Simulation summary

PET-OMAD-S (machine-learned potential) predicts that Be$_{2}$YNbSiGe [#164] ((2+2) SL) has a V/N of 14.9 A^3/atom. PET-MAD-S 1.6 (machine-learned potential) gives PdPtSi$_{2}$ [#11] ((3+3) SL) a V/N of 15.0 A^3/atom. DFT-PBE predicts that GaAlS$_{3}$ [#9] has a V/N of 22.7 A^3/atom. rev-vdW-DF2 gives 1T-TiSeS [P3m1] (1 + 1 superlattice) a V/N of 20.4 A^3/atom.